The reaction O-H* + AlEt3 → O-AlEt2* + C2H6 (first ligand exchange) on non-crystalline HfO2 with 6.7 surface OH per nm² (1.19 nm² cell) was studied in r2SCAN+rVV10 (remark: one patch of a glass that a learned potential made), where its H-C distance at the transition state (a bond that the reaction forms) equals 1.43 Å, its Al-O distance at the transition state (a bond that the reaction forms) equals 2.89 Å, its O-H distance at the transition state (a bond that the reaction breaks) equals 1.21 Å, its Al-C distance at the transition state (a bond that the reaction breaks) equals 2.15 Å and its lower bound on the transition state's imaginary frequency equals 957 cm-1.
SnAuCu (space group I4/mmm) (r2SCAN structure) was studied in DFT-PBEsol, where its ballistic conductance per area (across the (001) plane) equals 0.537 ×10¹⁵ S/m², its ballistic conductance per area (across the (100) plane) equals 0.757 ×10¹⁵ S/m², its ballistic conductance per area (across the (110) plane) equals 0.730 ×10¹⁵ S/m², its ballistic conductance per area (across the (101) plane) equals 0.757 ×10¹⁵ S/m² and its ballistic conductance per area (across the (111) plane) equals 0.733 ×10¹⁵ S/m².